First-principles data

ZrTiPt2Si4 [Pm], neutral Si vacancy (site 1 of 4), 32-atom cell, from the pure elements by DFT (PBE) -> formation energy 0.34 eV
C3 Hf2 Zr1 (10-10) [P-3m1], 5.7 Å thick film by DFT (PBE) -> work function 4.02 eV
Mo2Fe [Fmmm], (001) surface, 12.9 Å film by PW91 -> magnetic moment 0.76 μB/atom
N8 Sb3 V3 [R3], Ge dopant on a N site (Ge$_{\mathrm{N}}$) (next to 3 V), substituted fraction x = 1/16 by PET-OMat-S (machine-learned potential) -> substitution energy 1.54 eV
Al2 Ga3 In1 N6 [Cm], Mn dopant on an Al site (Mn$_{\mathrm{Al}}$) (site 1 of 2), x_Mn = 16.7% by DFT (PBE) -> net spin moment of the cell 4 μB, largest spin moment on one atom 3.090 μB
ordered In$_{0.5}$Al$_{0.5}$BSb$_2$ (010) [Cm], 10.1 Å thick film by PBE+D3(BJ) (remark: doubtful: it includes the strain energy of another functional's geometry) -> surface energy 0.50 J/m2
MgCd2Zn3Se6 [P31m] by DFT-LDA -> bulk modulus 61 GPa
calcium pernitride (100) [I4/mmm], 10.6 Å thick film by DFT (PBE) -> density of states within about 0.2 eV of the Fermi level 0.453 states/eV per atom
Hf1 Se1 Te1, neutral Hf vacancy (V$_{\mathrm{Hf}}$) in a sheet, supercell of 36 atoms at an in-plane biaxial strain of +4.8% by DFT (PBE) -> work function 5.52 eV
ordered Cs$_{0.5}$Rb$_{0.5}$AuSe (010) [Amm2], 14.3 Å thick film by HSE06@PBE -> theoretical smallest direct gap 2.483 eV
1T-LiTiS2 [P-3m1] by DFT (PBE) (remark: doubtful: it includes the strain energy of another functional's geometry) -> formation energy -1.45 eV/atom
chalcopyrite copper aluminium ditelluride (110), 6.5 Å thick film by DFT (PBE) -> ionization potential 5.14 eV
Ge1 Sb2 Se1 Te3 [R3m], isolated sheet, 1 layer thick by r²SCAN+rVV10 (remark: doubtful) -> electron affinity 4.25 eV
Ir1 Pt1 Si2 (010) [P2$_1$/m], 7.1 Å thick film by DFT (PBE) -> surface energy 1.96 J/m2
As1 F1 H4 [P6$_3$mc], O dopant on a F site (O$_{\mathrm{F}}$), substituted fraction x = 1/6 by PBE0@PBE (remark: doubtful) -> theoretical widest gap near the Fermi level 3.566 eV
Fe2P-type barium dichloride (10-10), 6.9 Å thick film by DFT (PBE) (remark: doubtful: it includes the strain energy of another functional's geometry) -> surface energy 0.22 J/m2
Bi1 Sb3 Te6 [Pm], isolated sheet, 1 layer thick by DFT-LDA -> electron affinity 4.49 eV
α-Si3N4 [P31c], neutral N vacancy (site 3 of 4), 28-atom cell by DFT-LDA (remark: doubtful) -> net spin moment of the cell 0.499 μB, largest spin moment on one atom 0.036 μB
In1 Sc2, slab cut parallel to the (10-10) plane, approximately 9 Å thick, with Hf on the outermost Sc sites by DFT (PBE) -> work function 3.96 eV
ScInN2 [P3m1], (11-20) surface, 8.9 Å film by r2SCAN meta-GGA -> theoretical band gap 1.55 eV
Ge2 Pb1 Sn1 (100) [Pmn2$_1$], 8.8 Å thick film by DFT-LDA -> work function 4.70 eV
F6 Ge1 K1 Na1 [F-43m] by HSE06@PBE -> theoretical widest gap near the Fermi level 8.079 eV, theoretical gap between filled and empty levels 8.079 eV
ordered Hg$_{0.5}$Zn$_{0.5}$Te (11-20) [R3m], 11.1 Å thick film by DFT (PBEsol) -> ionization potential 5.01 eV
monoclinic indium(II) selenide, isolated sheet, 4 monolayers by PBE0@PBE -> theoretical smallest direct gap 2.514 eV [expt.: bulk InSe (hexagonal layered): smallest direct gap = 1.4 eV]
Co1 Mn2 Ni1 P2 (100) [Pmn2$_1$], 3.4 Å thick film by DFT (PBEsol) -> magnetic moment 1.17 μB/atom
Ga2Al2As3P [Fmm2] by PET-OMat-S (machine-learned potential) -> shear modulus (Hill average) 41.21 GPa, Young's modulus (Hill average) 102.6 GPa, energy of mixing from GaAlAs2 and GaAlP2 in the P-4m2 structure 3.588 meV/atom, Poisson's ratio (Hill average) 0.245, Vickers hardness (empirical estimate) 6.222 GPa, longitudinal speed of sound in a polycrystal 5.476 km/s
ordered Hf$_{0.5}$Zr$_{0.25}$Ti$_{0.25}$S$_2$ [C2/m], isolated sheet, 2 monolayers by DFT-LDA -> ionization potential 6.34 eV
CoCu2 [I4/mmm] by RPBE -> density of states within about 0.2 eV of the Fermi level 0.780 states/eV per atom, mean Fermi velocity 3.649 10⁵ m/s, spin polarisation near the Fermi level -60.95 %, largest spin moment on one atom 1.610 μB
Gd3 La1 O6 [Pm], N dopant on an O site (N$_{\mathrm{O}}$) (site 1 of 6), substituted fraction x = 1/18 by r2SCAN meta-GGA -> net spin moment of the cell 64 μB, largest spin moment on one atom 6.856 μB
Al2PSb [Cm] by HSE06@PBE -> theoretical band gap 1.06 eV
wurtzite aluminum monophosphide (11-20) [P6$_3$mc], 3.9 Å thick film by HSE06@PBE -> theoretical band gap 3.03 eV [expt.: bulk AlP (F-43m): band gap = 2.52 eV]
Li1 N3 Na2 O6 (010) [Imm2], 10.3 Å thick film by DFT (PBEsol) -> electron affinity 2.83 eV